tetragonal V₂MoSi (P4₂/mmc) by r²SCAN => lattice constant a 4.709 angstrom, length of lattice vector c 4.840 angstrom, ρ 6.990 g/cc, average distance from each atom to its closest neighbor 2.434 angstrom, average distance from V to its 14 nearest neighbors 2.763 angstrom
(100) tetragonal In₄SbTe₃ surface (I4/mmm), 9.2 Å thick film by SOGGA => WF 4.34 eV
monoclinic Pb₆S₅ (C2/m) by r²SCAN => Debye characteristic temperature from elastic data 175.1 K
orthorhombic NbMo₂ReS₈ (Pmm2), S-site F (FS) (next to 1 Mo and 2 Nb), 1/16 substitution by HSE12s+SOC => density of states within about 0.4 eV of the Fermi energy 0.214 states/eV per atom
hexagonal YNi₂Zn₃ (P6/mmm), neutral Zn antisite on the Y site (ZnY), 36 atoms per supercell, pure elements as reference by r²SCAN => defect formation enthalpy ΔH_f 2.63 eV
palmierite-type Sr₃V₂O₈, vanadium-site Bi (Bi_V), 1/4 substitution by optB86b-vdW (remark: doubtful: it includes the strain energy of another functional's geometry) => ΔE_sub 8.19 eV
monoclinic TiNi₂Te₃ (P2₁/m), Ti-site Zr (ZrTi), 1/4 substitution by r²SCAN+rVV10 => density of states within about 0.4 eV of the Fermi energy 0.764 states/eV per atom
(110) tetragonal ThNiSi surface (I4₁md), 10.0 Å thick film by DFT-LDA => WF 3.77 eV
cubic Co₂Al₃Si (Fd3̄m) by BEEF-vdW => density of states within about 0.4 eV of the Fermi energy 0.358 states/eV per atom
monoclinic In₂HfSiO₇ (Cm), In-site Pb (PbIn), 1/6 substitution by GGA-PBEsol => ΔE_sub 2.06 eV
(101̄0) hexagonal CrIr₂ surface (P6̄2m), 6.2 Å thick film by PBEsol+SOC => WF 5.08 eV
tetragonal CaTi₂Ir₂ (I4/mmm) by HSE => density of states within about 0.2 eV of the Fermi energy 0.611 states/eV per atom
(100) tetragonal TaNb₂C₃ surface (P4/nmm), 4.7 Å thick film by HSE => density of states within about 0.2 eV of the Fermi energy 0.425 states/eV per atom
tetragonal MnNi₁₄As (P4/mmm) by GGA-PBEsol => density of states within about 0.4 eV of the Fermi energy 1.399 states/eV per atom, electron spin polarization in an energy window around E_F -35.18 %, largest local spin magnetic moment μ_spin 3.048 μ_B
triclinic Ir₄P₅N₃ (P1) by N12 => enthalpy of mixing ΔH_mix from the P21/c end members IrN₂ and IrP₂ 98.62 meV per atom
Gd2Pd4SiGe3 (Amm2) by SevenNet-0 (machine-learned potential) => modulus of rigidity (Hill average) 24.50 GPa, E_VRH 68.51 GPa, maximum zone-centre phonon frequency ω_max of the modelled cell 321.0 cm-1, enthalpy of mixing ΔH_mix from the I4/mmm end members GdPd₂Si₂ and GdPd₂Ge₂ -13.04 meV per atom, Poisson's ratio (Voigt–Reuss–Hill average) 0.398, longitudinal sound speed in the polycrystalline material 4.050 km/s
La5CoSn (P4/mmm), neutral Co-on-Sn antisite, 28-atom cell by r²SCAN => mean radial shift ⟨Δr⟩ of the defect's first neighbours (negative if inward) -0.127 angstrom, displacement d_max of the most displaced host atom 0.337 angstrom
Ti3MnFe2 (P4/mmm) by HSE => density of states within about 0.4 eV of the Fermi energy 0.276 states/eV per atom, electron spin polarization in an energy window around E_F -47.27 %, largest local spin magnetic moment μ_spin 1.207 μ_B
orthorhombic VOF₂ (Imm2), two-dimensional (2D) nanosheet, 1L by BEEF-vdW => total magnetic moment per atom 0.25 μ_B/atom
orthorhombic K₂TlPO₄ (Imm2) by r²SCAN+D4 => theoretical bandgap 4.25 eV
hexagonal Ta₅MoN₆ (P6̄), neutral Ta vacancy defect (VTa) (site 1 of 4), 36-atom simulation cell by HSE => density of states within about 0.4 eV of the Fermi energy 0.155 states/eV per atom
rhombohedral Ga₆AsP₅ (R3) by GGA-PBEsol => E_form -0.38 eV per atom
CsCl-type VRu by r²SCAN => density of states within about 0.4 eV of the Fermi energy 1.572 states/eV per atom
(112̄0) trigonal Ru₃RhPt₂ surface (P3m1), 6.8 Å thick film by HSE => WF 4.74 eV
trigonal Rb₂LiAlH₆ (P3̄m1), neutral O interstitial (Oᵢ), 60-atom simulation cell by GGA-PBEsol => theoretical widest gap in the density of states around E_F 2.470 eV, theoretical energy gap between occupied and unoccupied states 2.470 eV
monoclinic Cu₂ZnGeS₂Te₂ (C2), S-site P (PS), 1/8 substitution by r²SCAN => theoretical widest gap in the density of states around E_F 0.203 eV, theoretical energy gap between occupied and unoccupied states 0.000 eV
CoCr2Se4 (C2/m) by HISS => largest local spin magnetic moment μ_spin 3.259 μ_B
(110) tetragonal MoRuAl surface (I4mm), 4.2 Å thick film by HSE (remark: doubtful: it includes the strain energy of another functional's geometry) => surface energy per unit area 2.72 J/m^2
Ti2PdSi2 (P4/mbm), neutral Pd-on-Ti antisite, 30-atom cell, from the pure elements by r²SCAN => defect formation enthalpy ΔH_f 1.23 eV
MgFe6Ge4 (R-3m), (10-11) surface, 8.4 Å film by PBEsol+DMFT => long-time d-shell moment in the paramagnet (maximum over sites) 1.471 μ_B, max. instantaneous d moment 2.197 μ_B, quasiparticle mass renormalization 2.735
CoBiAsO5 (P-1), neutral O vacancy (site 1 of 5), 32-atom cell by mBEEF => cell spin magnetic moment 12 μ_B, largest local spin magnetic moment μ_spin 2.691 μ_B
hcp Fe by PBEsol+DMFT => long-time d-shell moment in the paramagnet (maximum over sites) 0.310 μ_B, max. instantaneous d moment 1.855 μ_B